{"compound": "CaCoGe2", "space_group": "No. 63", "method": "r2SCAN meta-GGA", "shear modulus [GPa]": 44.5, "Young's modulus [GPa]": 112, "Poisson ratio": 0.26, "density [g/cm³]": 5.78, "hydrostatic bulk modulus [GPa]": 73.2, "universal anisotropy index": 0.85}
{"compound": "Co2Ni2Rh", "space_group": "C2/m", "method": "r2SCAN meta-GGA", "mean Bader basin volume (Co) [Å³]": 10.5, "mean Bader basin volume (Ni) [Å³]": 10.7, "mean Bader basin volume (Rh) [Å³]": 14.7}
{"compound": "Fr2Zn3I8", "space_group": "Cm", "method": "r²SCAN+rVV10", "electrons per atom (filled shells, Zn 3d)": 10, "band centre from the valence band top (filled shells, Zn 3d) [eV]": -6.25, "electrons per atom (filled shells, I 5p)": 5.6, "band centre from the valence band top (filled shells, I 5p) [eV]": -1.47}
{"compound": "PtSc4Se2S", "space_group": "No. 10", "method": "r2SCAN meta-GGA", "computed band gap [eV]": 0.00}